First-principles data

Zr3FeSb5 in P6_3/mcm / r2SCAN / site magnetic moment (max.) 3.10 μB / saturation magnetisation μ_0M_s 0.00 T / Fermi-level spin polarization magnitude 0.0 %